DFT results

We ran r²SCAN on a (010) thin film of InTi₄ (~8 Å thick ({001} of the parent tetragonal lattice), outermost In replaced by Tl) (remark: doubtful) and found that its WF is 3.98 eV. We ran r²SCAN on a (101) slab of SnAu₂ [I4/mmm] (slab thickness = 13.6 Å) and found that its WF is 4.38 eV. When Cl on the Se site (ClSe) in a sheet of Ta₂PtS₄Se₂ (1 of 10 replaced) is calculated with GGA-PBEsol, the WF is 5.12 eV. When the (010) surface of Ti2NiAs [P21/m] (5.4 Å film) is calculated with HSE, the WF is 3.65 eV. We ran GGA-PBEsol on the (110) surface of CaRu2Ga3 [Cmcm] (6.0 Å film) and found that its WF is 3.87 eV. When a (110) slab of Al₃CuAg₄ [P2/m] (slab thickness = 7.4 Å) is calculated with HSEsol, the WF is 4.60 eV. We ran GGA-PBEsol on a (110) slab of AlMnSi [I4mm] (slab thickness = 6.4 Å) and found that its WF is 4.50 eV. We ran GGA-PBEsol on a (10-10) slab of Ni₃Pt [R-3m] (slab thickness = 4.5 Å) and found that its WF is 5.17 eV. When a (100) slab of PdZr₂Si₂ [Immm] (slab thickness = 5.7 Å) is calculated with r²SCAN, the WF is 3.91 eV. When the (100) surface of SrPd2Si2 [I4/mmm] (6.4 Å film) is calculated with HSEsol, the WF is 3.60 eV. When a 2D slab of Sn₂NbS₆ [P-31m] (number of layers: 2) is calculated with LDA (remark: doubtful: the cells may differ in a second way, such as a distortion that only some of them made, so their differences needn't come from the stated change), the WF is 6.19 eV. When a (101) slab of Al₄CuMo [P4/mmm] (slab thickness = 6.7 Å) is calculated with r²SCAN+SOC (remark: doubtful: the cells may differ in a second way, such as a distortion that only some of them made, so their differences needn't come from the stated change), the WF is 4.34 eV. We ran LDA on a (110) slab of NiCoRu [I4mm] (slab thickness = 10.8 Å) and found that its WF is 4.90 eV. We ran r²SCAN on a (11-20) slab of Ni₂PdCo [P3m1] (slab thickness = 5.1 Å) and found that its WF is 4.41 eV. We ran GGA-PBEsol on the (111) surface of RhPt3 [Pm-3m] (6.7 Å film) and found that its WF is 5.69 eV. When a (100) slab of NiRuW₂ [I4/mmm] (slab thickness = 5.7 Å) is calculated with GGA-PBEsol, the WF is 4.58 eV.